SrPd2Ga2 (I4/mmm) by r²SCAN → heat of formation -0.75 eV per atom
V2FeAuO7 (C2) by GGA-PBE → shortest V–neighbor distance in the first coordination shell 1.682 Å, longest V–X distance (X = first-shell neighbor) 1.805 Å
SiGe5N8 (Pm), (001) biaxial strain, ε = +2% by GGA-PBE → longest Ge–X distance (X = first-shell neighbor) 1.907 Å, out-of-plane strain ε⊥ for the (001) orientation -1.620 %
AlCu6Pt (R-3m) by DFT-LDA → density of states within about 0.2 eV of the Fermi energy 0.343 states/eV per atom